Crystal; Symmetry; Case; Theory; Remark; Result
m-zirconia; -; Zr-site vanadium, charge -1, spin 1, about C1 symmetry, nucleus: O with 3 Zr at 2.13 to 2.26 Å and 1 V at 2.19 Å, 2.19 Å from the atom with the most spin; PBEsol on HSE06 geometries; -; "isotropic hyperfine interaction with the oxygen-17 nucleus 2.53 MHz; ¹⁷O dipolar hyperfine coupling T (A∥ = a_iso + 2T) 1.25 MHz; quadrupolar coupling constant χ of oxygen-17 -1.10 MHz; atomic spin population (Voronoi partitioning) 0.017 electrons"
monoclinic HfO2; P21/c; Al on Hf's site next to interstitial Cu, charge -1, spin 1/2, about C1 symmetry, nucleus: O with 1 Al at 1.89 Å, 1 Cu at 1.95 Å and 2 Hf at 2.12 to 2.16 Å, 1.95 Å from the atom with the most spin; r2SCAN on HSE06 geometries; "this charge is never the stable one; in a test radical the isotropic part was over 25% off the all-electron value"; "isotropic hyperfine interaction with the oxygen-17 nucleus -28.3 MHz; ¹⁷O dipolar hyperfine coupling T (A∥ = a_iso + 2T) -11.0 MHz"
θ-alumina; No. 12; Al-site Si complexed with Al-site Si (Si_Al–Si_Al), charge -1, spin 1/2, on the Al site with 4 O at a mean 1.77 Å and the Al site with 6 O at a mean 1.93 Å, about Cs symmetry, nucleus: O with 4 Al at 1.82 to 2.00 Å, 3.71 Å from the atom with the most spin, mean of 2 alike; PBEsol on HSE06 geometries; this charge is never the stable one; "isotropic hyperfine interaction with the oxygen-17 nucleus -35.3 MHz; ¹⁷O dipolar hyperfine coupling T (A∥ = a_iso + 2T) -3.19 MHz; quadrupolar coupling constant χ of oxygen-17 -0.94 MHz; atomic spin population (Voronoi partitioning) 0.033 electrons"
ordered Hf0.5Zr0.5O2; No. 7; Hf-site Al complexed with Hf-site Sc (Al_Hf–Sc_Hf), polar orthorhombic phase, Hf and Zr in alternate (001) planes, charge -1, spin 1/2, about C1 symmetry, nucleus: O with 1 Al at 1.99 Å, 1 Hf at 2.05 Å and 1 Zr at 2.19 Å, 2.33 Å from the atom with the most spin; hybrid DFT (HSE06); this charge is never the stable one; "isotropic hyperfine interaction with the oxygen-17 nucleus -43.2 MHz; ¹⁷O dipolar hyperfine coupling T (A∥ = a_iso + 2T) -31.0 MHz; quadrupolar coupling constant χ of oxygen-17 -2.08 MHz; nuclear quadrupole coupling asymmetry η 0.45; atomic spin population (Voronoi partitioning) 0.184 electrons; net s-electron spin within the atom's projector augmented-wave sphere 0.007 electrons"
beta-gallium oxide; -; Ga-site Bi (Bi_Ga), charge +1, spin 1/2, on the Ga site with 6 O at a mean 2.00 Å, about Cs symmetry, nucleus: O with 2 Ga at 1.86 to 1.97 Å and 1 Bi at 2.14 Å, 2.14 Å from the atom with the most spin, mean of 2 alike; r2SCAN on HSE06 geometries; in a test radical the isotropic part was over 25% off the all-electron value; "isotropic hyperfine interaction with the oxygen-17 nucleus -70.2 MHz; ¹⁷O dipolar hyperfine coupling T (A∥ = a_iso + 2T) -25.5 MHz"